compound	case	functional	remark	lg(k/s⁻¹) per bond from Eyring theory at 80 °C and c(etchant) = 1 mol/L
breaking of the Si-O bond in a cluster model of SiO₂, Si(OSiH₃)₂Cl-OSiH₃, on reaction with HF₂⁻ in the aqueous phase	microsolvated by 3 extra waters, 1 mol/L etchant, associative route	ωB97M-V/C-PCM//B3LYP-D4	this method missed its lab check; the change with temperature is unreliable	2.6
the aqueous cleavage of the In-O bond of In(OH)2(H2O)-OIn(OH)2(H2O) (a cluster model of In2O3) by NH2OH (by its O)	3 further explicit waters, etchant at 1 mol/L, a path on which the metal first binds the new group	LC-ωPBE-D3(BJ)/SMD//B3LYP-D4	this method missed its lab check; the change with temperature is unreliable; the metal has fewer neighbors than in many solids, so may react far more easily than its film; the metal may hold too few waters; ωB97M-V's barriers on metals are below measured ones; forms with a further bridge, which can be much lower, were left out	5.4